Crystal, Space group, Theory, Result
BaNd2NiO5, Immm, HSE, bulk modulus K at the HSE06 level 132 GPa; shear modulus (HSE06) 63 GPa; elastic modulus E at the HSE06 level 164 GPa
W2Al, P-3m1, r²SCAN, density ρ 14.13 g/cc; decomposition energy (negative if stable) 74 meV/atom; cohesive energy E_c 6.55 eV atom⁻¹; density of states at the Fermi energy 0.49 per eV per atom